Calculated properties

According to r2SCAN's bands fitted to HSE06's (with spin-orbit coupling), AgCuB2Se4 (P2221) (temperature: 900, bands: hse06, doping: 19) has a bandgap of the input band structure (HSE06 with spin-orbit coupling, negative if the bands overlap) of 2.41 eV. According to r2SCAN's bands fitted to HSE06's (with spin-orbit coupling), Zn2AuInSn2Te8 (P-4, tetragonal) (temperature: 600, bands: hse06, doping: 19) has a bandgap of the input band structure (HSE06 with spin-orbit coupling, negative if the bands overlap) of 0.70 eV.